DFT results

Formula; Space group; Method; Daylight through a 10 nm film [%]; Width of hyperbolic range [eV]; Mean interband ε2 from 800 to 2500 nm
Li6HgSn; R-3m, no. 166; DFT-r2SCAN; 56; 0.00; 24